Computed values

| Compound | System | Theory | Remark | Result |
|---|---|---|---|---|
| scission of SiF3I* into SiF2I* and F* on the (011) face of PtSi terminated by Si (axes b < a < c) | - | RPBE//rev-vdW-DF2 | further bonds break past the saddle; the reactant is unbound in this method, so this means little | activation barrier relative to the adsorbed reactant 1.04 eV |
| Al2O3 on As-terminated In0.5Ga0.5As(001) | O atom (bonded to 2 Al at 1.71 to 1.76 Å with an angle of 150°; 2.1 Å into the amorphous Al2O3 from the interface) in a stack | HSE | one small model of the interface; the alloy is an ordered stand-in | ground-state IAO charge of O -0.93 e |
| the gas-phase reaction Cr(CO)5(SMe2) → Cr(CO)5 + Me2S | - | CCSD(T)//PBE0-D3(BJ) | the program warned about an electronic state | BDE at 298 K 148.4 kJ mol⁻¹ |
| Mo(111) with one top-layer Mo atom replaced by N | N displaced from the lattice site after relaxation | rev-vdW-DF2 | this method missed its lab check on pure metals | substitutional incorporation energy (N source: gaseous NH3 minus 3/2 H2, Mo sink: crystalline Mo) -0.34 eV; E_segr from a like site at 5.2 Å depth to this site (negative if exothermic) -2.70 eV |
| CF2 adsorbate on a fluorinated α-Al2O3(0001) slab, 15.3 bridging F atoms/nm² | molecular adsorbate, areal density 0.73 nm⁻² | RPA+rSE@PBEsol//r²SCAN+rVV10 | not checked against measurements | adsorption energy (negative if bound) -0.14 eV |
| reaction Ni(iPr-dad)2* → Ni(iPr-dad)* + iPr-dad* on Ni-terminated δ-Ni2Si(100) (axes b < a < c) | iPr-dad: 1,4-diisopropyl-1,4-diazabutadiene | optB88-vdW//rev-vdW-DF2 | this method puts whole depositions too far uphill | ΔE_rxn (species adsorbed separately) -2.04 eV |
| formation of PtH(SiHCl2)Cl2(CO)2 from PtCl2(CO)2 and SiH2Cl2 by gas-phase oxidative addition | - | PBE0-D3(BJ)//ωB97X-D3(BJ) | the same calculation in ωB97M-V missed its lab check on activation energies | enthalpy barrier at 298 K with respect to the free reactants on the singlet potential energy surface 93.7 kJ mol⁻¹ |
| bare (10-10) surface of wurtzite ZnO | reaction Zn(acac)* + Hacac(g) → Zn(acac)2* + H* (on O) at a top Zn atom (originally bonded to 3 O), 1.34 nm² surface cell | HSE06-D3(BJ)//r²SCAN+rVV10 | not checked against measurements; a state may be metastable; crowded by its periodic images | reaction energy of the ligand's uptake -1.67 eV |
| diamond-cubic germanium | Ag_Ge, net magnetization 1 μB (q = -2), 0 μB (q = -3) | DD-r²SCAN | one charge would lose its carrier to a band | mass-weighted displacement ΔQ between charge states -2 and -3 2.27 amu^½ Å; maximum atomic displacement between charge states -2 and -3 0.08 Å |
| complex of MoO(SiH3)F3 with HF resulting from gas-phase silyl group transfer between MoOF4 and SiH4 | spin multiplicity 1 | ωB97M-V//ωB97X-D3(BJ) | not checked against measurements | enthalpy relative to the separated reactants at 298 K 64.3 kJ mol⁻¹ |
| gas-phase NH3⁺ formation via e⁻ + SiCl3(NH3) → SiCl3 + NH3⁺ + 2e⁻ | - | PBE0-D3(BJ)//ωB97X-D3(BJ) | not checked against measurements | thermochemical threshold Eth(0 K) 10.37 eV |
| CCHCHCC* dissociation to CHCHCC* + C* on β-Mo2N(001) (Mo/N termination) | - | r²SCAN+rVV10//rev-vdW-DF2 | not checked against measurements | ΔE_rxn (species adsorbed separately) -0.61 eV |